{"formula": "decomposition of the RuO adsorbate to Ru and O adatoms on ruthenium (0001)", "xc": "r2SCAN+rVV10//rev-vdW-DF2", "remark": "this method puts whole depositions too far uphill", "reaction energy (each species adsorbed separately) [eV]": -0.65}
{"formula": "the reaction CH2C(O)CHC(CH)O* + O* → CH2C(O)CHC(C)O* + OH* on Mo(111)", "xc": "r2SCAN+rVV10//rev-vdW-DF2", "remark": "not checked against measurements", "reaction energy (each species adsorbed separately) [eV]": -0.27}
{"formula": "a-HfO2 (6.7 OH/nm²)", "case": "reaction O-H* + Ru(tmm)(CO)3 → O-Ru(CO)3(tmm·H)* (Ru(tmm)(CO)3 = tricarbonyl(trimethylenemethane)ruthenium) at a full inhibitor layer of trimethoxy(propyl)silane (bound by Si(nPr)(OMe)3 + H* → SiC5H13O2* + CH4O; 2.5 per nm²), less one molecule per cell,, 1.19 nm² cell", "xc": "optB88-vdW//r2SCAN+rVV10", "remark": "not checked against measurements; one patch of a glass that a learned potential made; other bonds change too", "reaction energy (from the separated reactants to the adsorbed products) [eV]": -1.06}
{"formula": "CH2NC(CH3)NC(a) → CHNC(CH3)NC(a) + H(a) on the Rh(111) facet", "xc": "r2SCAN+rVV10//rev-vdW-DF2", "remark": "not checked against measurements; the slab's lower magnetic state isn't used", "reaction energy (each species adsorbed separately) [eV]": -0.35}